First-principles data

Crystal & System & Functional & d(Nb–Br) for the bond broken by the reaction [Å] & MBO of the Nb–Br bond that breaks in the reaction & d(Al–C) for the bond broken by the reaction [Å] & MBO of the Al–C bond that breaks in the reaction & r_Nb–C (bond formed during the reaction) [Å] & MBO of the Nb–C bond that forms in the reaction \\
\hline
the reactant complex of the gas-phase ligand exchange NbBr5 + Al(CH3)3 → Nb(CH3)Br4 + Al(CH3)2Br & singlet & ωB97X-D3(BJ) & 2.52 & 0.94 & 1.97 & 1.06 & 4.21 & 0.00 \\
intermediate in the gas-phase ligand metathesis NbBr5 + Al(C2H5)3 → Nb(C2H5)Br4 + Al(C2H5)2Br & singlet state, old and new bonds both present & ωB97X-D3(BJ) & 2.68 & 0.69 & 2.15 & 0.46 & 2.39 & 0.66 \\